Simulation summary

compound	space group	method	result
Ba2SrO3	Immm	r2SCAN meta-GGA	elastic stiffness constant C11 134 GPa; elastic stiffness constant C12 46.2 GPa; elastic stiffness constant C13 55.6 GPa; elastic stiffness constant C22 141 GPa; elastic stiffness constant C23 50.8 GPa; elastic stiffness constant C33 136 GPa
Zn₅MgSc₂	No. 38	r2SCAN meta-GGA	elastic stiffness constant C44 38.6 GPa; elastic stiffness constant C55 36.7 GPa; elastic stiffness constant C66 63.8 GPa
BaNb(BO3)2	R-3	r2SCAN meta-GGA	elastic stiffness constant C11 250 GPa; elastic stiffness constant C12 87.1 GPa; elastic stiffness constant C13 67.0 GPa; elastic stiffness constant C33 84.0 GPa; elastic stiffness constant C44 19.8 GPa; elastic stiffness constant C14 10.0 GPa
HgMgSi₂As₄	No. 82	r2SCAN meta-GGA	elastic stiffness constant C11 102 GPa; elastic stiffness constant C12 49.6 GPa; elastic stiffness constant C13 53.6 GPa; elastic stiffness constant C33 86.4 GPa; elastic stiffness constant C44 45.9 GPa; elastic stiffness constant C66 42.2 GPa
CoFeCaSi₂	No. 119	r2SCAN meta-GGA	elastic stiffness constant C11 218 GPa; elastic stiffness constant C12 62.8 GPa; elastic stiffness constant C13 60.2 GPa; elastic stiffness constant C33 145 GPa; elastic stiffness constant C44 84.0 GPa; elastic stiffness constant C66 76.2 GPa
V₂NbS₆	No. 12	r²SCAN+rVV10	elastic stiffness constant C46 25.9 GPa
Zn₄Au₃AgCa₂	No. 115	r2SCAN meta-GGA	elastic stiffness constant C11 81.2 GPa; elastic stiffness constant C12 68.1 GPa; elastic stiffness constant C13 75.6 GPa; elastic stiffness constant C33 115 GPa; elastic stiffness constant C44 22.8 GPa; elastic stiffness constant C66 23.2 GPa
Sr3Si2B6O16	P-1	r2SCAN meta-GGA	elastic stiffness constant C24 6.3 GPa; elastic stiffness constant C25 2.9 GPa; elastic stiffness constant C26 7.8 GPa; elastic stiffness constant C34 18.0 GPa; elastic stiffness constant C35 -2.7 GPa; elastic stiffness constant C36 -4.3 GPa
La4GeAsSe2	P2/m	r²SCAN+rVV10	elastic stiffness constant C44 57.4 GPa; elastic stiffness constant C55 56.0 GPa; elastic stiffness constant C66 41.7 GPa; elastic stiffness constant C15 -21.4 GPa; elastic stiffness constant C25 20.4 GPa; elastic stiffness constant C35 -0.7 GPa
MgCa₂N₂	No. 14	r2SCAN meta-GGA	elastic stiffness constant C44 67.5 GPa; elastic stiffness constant C55 44.4 GPa; elastic stiffness constant C66 49.6 GPa; elastic stiffness constant C15 24.8 GPa; elastic stiffness constant C25 42.2 GPa; elastic stiffness constant C35 7.4 GPa
CrMoLa₂C₃	No. 8	r2SCAN meta-GGA	elastic stiffness constant C44 69.9 GPa; elastic stiffness constant C55 50.1 GPa; elastic stiffness constant C66 83.3 GPa; elastic stiffness constant C15 -18.8 GPa; elastic stiffness constant C25 8.4 GPa; elastic stiffness constant C35 17.1 GPa
C₁₇H₁₇NO₄Zn	No. 5	r²SCAN+rVV10	elastic stiffness constant C46 0.9 GPa
SnCaS₃	No. 148	r2SCAN meta-GGA	elastic stiffness constant C15 8.8 GPa
LiFe(SO4)(OH)	P21/c	r²SCAN+U	elastic stiffness constant C44 36.3 GPa; elastic stiffness constant C55 42.1 GPa; elastic stiffness constant C66 30.8 GPa; elastic stiffness constant C15 23.7 GPa; elastic stiffness constant C25 10.2 GPa; elastic stiffness constant C35 7.6 GPa
PdNb4S8	P63/mmc	r2SCAN meta-GGA	elastic stiffness constant C11 194 GPa; elastic stiffness constant C12 74.3 GPa; elastic stiffness constant C13 31.1 GPa; elastic stiffness constant C33 111 GPa; elastic stiffness constant C44 20.9 GPa
NbSiP	No. 129	r2SCAN meta-GGA	elastic stiffness constant C11 333 GPa; elastic stiffness constant C12 87.2 GPa; elastic stiffness constant C13 83.9 GPa; elastic stiffness constant C33 397 GPa; elastic stiffness constant C44 52.6 GPa; elastic stiffness constant C66 155 GPa